Calculated properties

MACE-MPA-0 (machine-learned potential) gives orthorhombic B<sub>4</sub>Cr (No. 58) an energy of formation of -0.32 eV/atom.